First-principles data

1. Sc$_{4}$SnBiTe$_{2}$ (No. 10): r2SCAN-L (remark: doubtful: it includes the strain energy of another functional's geometry) formation energy -1.0 eV per atom
2. HfTiTe$_{4}$ (No. 13): PET-OMat-S (machine-learned potential) (remark: doubtful: it includes the strain energy of another functional's geometry) formation energy -0.8 eV per atom
3. potassium hexafluoropalladate(IV) (No. 225): r²SCAN formation energy -2.3 eV per atom; vs experimental value: K2PdF6 (phase not stated): formation enthalpy -2040 kJ/mol (298 K)
4. Mn$_{2}$FePt$_{2}$CoAl$_{2}$ (No. 115): vdW-DF-cx (remark: doubtful: it includes the strain energy of another functional's geometry) formation energy -0.4 eV per atom